First-principles data

Q: What does PET-OMAD-S (machine-learned potential) give for the (001) face of Se1 Te1 [P2₁2₁2₁] (slab thickness = 11.2 Å)?
A: The E_surf is 0.17 J m⁻².